Computed values

Calculations on Mo2GaB (P63/mmc) with DFT (PBEsol) yield a volume of 13 Å³/atom.
Calculations on CaIrNiP2 (I-4m2) with DFT (PBEsol) yield a volume of 15 Å³/atom.
With SevenNet-l3i5+D3(BJ) (machine-learned potential), we obtain for Ag4BiSb3O4S4 (I4mm) a volume of 17 Å³/atom.
Calculations on RhPt8 (I4/mmm) with hybrid DFT (HSE06) yield a volume of 15 Å³/atom.